Calculated properties

We ran RPA@r²SCAN on RuIr in Pmma, #51 and found that its alloy formation energy referenced to the P63/mmc phases of ruthenium and iridium is -101.2 meV/atom.